With PBEsol on HSE06 geometries, we obtain for Mn on B's site in BN (space group F-43m) (charge +1, spin 1/2, about D2d symmetry, nucleus: B with 4 N at 1.54 to 1.57 Å, 2.62 Å from the atom with the most spin, mean of 8 alike) (remark: not a gapped ground state in this method) a ¹¹B Fermi contact term A_iso of 4.96 MHz, a dipolar hyperfine coupling T of ¹¹B (A∥ = a_iso + 2T) of 1.56 MHz, a nuclear quadrupole coupling constant of ¹¹B of -0.35 MHz and a N↑ − N↓ in the atom's Voronoi cell of 0.004 electrons. Calculations on a nearest-neighbor B_C–V_C pair in beta-CSi (3C polytype, charge 0, spin 1/2, about Cs symmetry, nucleus: B with 4 Si at 1.92 to 1.97 Å, part of the defect, 4.62 Å from the atom with the most spin) with PBEsol on HSE06 geometries (remark: not a gapped ground state in this method) yield a ¹¹B Fermi contact term A_iso of 5.13 MHz, a dipolar hyperfine coupling T of ¹¹B (A∥ = a_iso + 2T) of 0.43 MHz, a nuclear quadrupole coupling constant of ¹¹B of 0.81 MHz and a N↑ − N↓ in the atom's Voronoi cell of 0.004 electrons. With PBEsol on HSE06 geometries, we obtain for a nearest-neighbor B_Si–N_O pair in sinoite (N2OSi2) (charge +1, spin 1/2, about C1 symmetry, nucleus: B with 3 N at 1.47 to 1.48 Å, part of the defect, 3.42 Å from the atom with the most spin) a ¹¹B Fermi contact term A_iso of -0.05 MHz, a dipolar hyperfine coupling T of ¹¹B (A∥ = a_iso + 2T) of 0.49 MHz, a nuclear quadrupole coupling constant of ¹¹B of 3.00 MHz and a N↑ − N↓ in the atom's Voronoi cell of 0.000 electrons. Calculations on a nearest-neighbor B_Al–H_i pair in AlN (charge 0, spin 1/2, about Cs symmetry, nucleus: B with 3 N at 1.60 Å and 2 Al at 2.45 to 2.46 Å, part of the defect and with the most spin) with PBEsol on HSE06 geometries (remark: this charge is never the stable one) yield a ¹¹B Fermi contact term A_iso of 99.0 MHz, a dipolar hyperfine coupling T of ¹¹B (A∥ = a_iso + 2T) of 32.6 MHz, a nuclear quadrupole coupling constant of ¹¹B of -0.19 MHz and a N↑ − N↓ in the atom's Voronoi cell of 0.443 electrons.